## Al2SiO4F2 (space group Pnma)
r2SCAN meta-GGA results
dω_max/dP: 5.5 cm-1/GPa
mode gamma of the highest-energy phonon: 0.88
lowest mode Grüneisen parameter γ_i, excluding modes below 50 cm-1: 0.12
incompressibility: 164 GPa
experiment: bulk modulus 170.1 GPa (topaz, single crystal, 293 K, Reuss value from single-crystal elastic constants)